First-principles data

crystal  space group  case  method  remark  result
V2N  P-31m  Ru migration by the vacancy mechanism, on V's site, paired with a vacancy of V  PBEsol on r²SCAN geometries  not checked against measurements; a lower path may be missing; activation energies built on it missed their lab check  in-plane migration barrier, (001) plane 2.78 eV; upper bound on the 3D migration barrier 3.50 eV; highest transition-state energy among the impurity hops, referenced to the ground-state impurity–vacancy complex 2.77 eV
zirconium monosilicide  Cmcm, #63  silicon-on-zirconium-site plus zirconium monovacancy pair  PBEsol  the same calculation in r2SCAN missed its lab check on diffusion in compounds; a lower path may exist  migration barrier along c 2.71 eV; defect formation energy plus migration barrier along the c axis, stoichiometric crystal at 300 °C 7.93 eV; migration energy along c, referenced to the lowest-energy metastable state on the migration path 2.63 eV